reaction MoCl5(g) + 11/2 SiHCl3(g) + H2(g) → MoSi2(s) + 7/2 SiCl4(g) + 15/2 HCl(g); ωB97M(2) with measured sublimation enthalpies and rev-vdW-DF2's formation energy of the solid (remark: the same calculation in ωB97M-V missed its lab check); ΔH_rxn(298 K) -0.30 eV